BaCaSn2Te2O12 (space group P21) was studied in DFT-r2SCAN, where its LTC in the direction of easiest heat flow at 300 K from the phonon Boltzmann equation at the r2SCAN level equals 5.68 W/mK. rhombohedral ScSbO3 (space group #148) was studied in optB86b-vdW, where its volume per atom equals 16 Å³/atom. Within HSE06 with spin-orbit coupling, β-gallia (space group #12) is found to have a valley splitting at the valence band maximum (HSE06) of 0.000 meV. Within DFT (LDA), rhombohedral ordered Sn3Sb0.5As3.5 (space group #148) is found to have a spin-fluctuation repulsion parameter μₛ of 0.04. Within DFT-r2SCAN, tetragonal LaB2C2 (space group #127) is found to have a magnetic moment per atom of 0.0 μB per atom. tetragonal ZnCuO2 (space group #131) was studied in r²SCAN+U, where its modulus of rigidity equals 28 GPa and its elastic modulus equals 79 GPa. monoclinic CrNa4SbO6 (space group #5) was studied in r²SCAN+U, with HSE06's ε∞, where its static dielectric constant ε0 equals 9. Within DFT-HSE06, Y2O2Te (space group I4/mmm) is found to have a magnetic moment per atom of 0.0 μB per atom.